Computed values

Formula  Symmetry  Theory  Remark  Formation energy [eV per atom]
MoWO3  R3c  hybrid DFT (HSE06)  -  -1.59
MgAgPdZn  F-43m  DFT (PBEsol)  -  -0.40
Al5As3P2  R3m  hybrid DFT (HSE06)  -  -0.66
MnC2N2SeS  Cm  DFT (LDA)  not the ground state  0.12
HgSc4As4S  R3m  r2SCAN+D3(BJ)  -  -0.96
Ta4AlGa  I422  PET-MAD-S 1.6 (machine-learned potential)  -  -0.26
HfTiNbPd  P4mm  DFT (PBEsol)  -  -0.35
Al4NP2As  P-4m2  DFT (LDA)  doubtful: it includes the strain energy of another functional's geometry  -0.64
MgCuGa  I4mm  RPA@r2SCAN  -  -0.08
Rb2H4SeSI2  Pmm2  r2SCAN+D3(BJ)-ATM  -  -0.80
BaLaCuS2Te  Cmcm  DFT (r2SCAN)  -  -1.82
Pd2SO  Fmmm  DFT (r2SCAN)  -  -0.47
TaGe  I41md  PET-OMat-S (machine-learned potential)  -  -0.02
CaLaZn3In  P3m1  MACE-MPA-0 (machine-learned potential)  -  -0.38
B2Al2P3Sb  R3m  PET-MAD-S 1.6 (machine-learned potential)  -  -0.08
Ga2AsSb  P4/nmm  AM05  -  0.01